Formula  Symmetry  Case  Theory  Result
AlCuZr  Imma  -  r2SCAN  maximum distance from Cu to its first-shell neighbors 2.574 Å
NiCu5Co4  P2/m  [100] axis strained uniaxially by -0.8%  r2SCAN  maximum distance from Cu to its first-shell neighbors 2.572 Å; average lateral strain 0.226 %
AlCuAu2Te4  Aem2  pressure: 1 GPa  r2SCAN  maximum distance from Cu to its first-shell neighbors 2.545 Å; volume change -1.631 %
CuSr2F6  Cmce  [100] axis strained uniaxially by +1%  r2SCAN  maximum distance from Cu to its first-shell neighbors 1.896 Å; average lateral strain -0.343 %